DFT results

Within rSCAN, Ti6TlSnC2 (Fm-3m) (remark: doubtful: it includes the strain energy of another functional's geometry) is found to have an E_mix (ref. Ti3SnC and Ti3TlC, both Pm-3m) of -9.716 meV per atom.